Calculated properties

| Formula | Symmetry | System | Theory | Mean density of states in a window of roughly ±0.2 eV centred on EF [states/eV per atom] |
|---|---|---|---|---|
| In3B2PAs4 | No. 44 | (100) facet, 7.6 Å film | mBEEF | 0.093 |